Simulation summary

crystal  functional  remark  result
Al(001)/molybdenum disilicide-type MoSi₂(110)  r²SCAN+rVV10  -  ideal work of separation (W_sep) 2.74 J m⁻²; metal–substrate work of adhesion Wa (not exceeding 2σ_metal) 2.39 J m⁻²; θc 0 deg; separation between the metal and substrate slabs 2.16 Å
P63/mmc Al5C3N(0001) on Cm ScAl3N4(010) [wurtzite (11-20)]  r²SCAN+rVV10  -  separation work 1.51 J m⁻²; shortest nearest-neighbour distance across the interface 1.90 Å; interfacial dipole shift -0.12 eV
Fm3̄m ZrO₂(111)/Fm3̄m PbS(100)  r²SCAN+rVV10  -  separation work 0.52 J m⁻²; shortest nearest-neighbour distance across the interface 2.61 Å; interfacial dipole shift 0.71 eV
Mo(110)/ZrO₂(101) (tetragonal zirconia type)  r²SCAN+rVV10  this method failed a lab check: a work of adhesion's change between two substrates  ideal work of separation (W_sep) 1.84 J m⁻²; metal–substrate work of adhesion Wa (not exceeding 2σ_metal) 1.84 J m⁻²; θc 117 deg
P4/mmm MnIr(110)/I4/mcm Ba₃TiS₅(001)  r²SCAN+rVV10  this method failed a lab check: work of separation  separation work 1.46 J m⁻²
Cmcm TiSi₂(010)/I4/mmm Ca₄Sb₂O(001)  r²SCAN+rVV10  this method failed a lab check: work of separation  separation work 1.07 J m⁻²
Tl(0001)/rock salt-type LiF(001)  r²SCAN+rVV10  this method failed a lab check: a work of adhesion's change between two substrates  ideal work of separation (W_sep) 0.29 J m⁻²; metal–substrate work of adhesion Wa (not exceeding 2σ_metal) 0.29 J m⁻²; θc 113 deg
Fddd TiSi2(001) on F-43m InP(110)  r²SCAN+rVV10  this method failed a lab check: work of separation  separation work 1.45 J m⁻²